Calculated properties

DFT-HSE06 gives the titanium vanadium molybdenum telluride TiVMoTe$_6$ (space group Cm) (remark: doubtful: it includes the strain energy of another functional's geometry) a ΔE$_f$ of -0.45 eV/atom.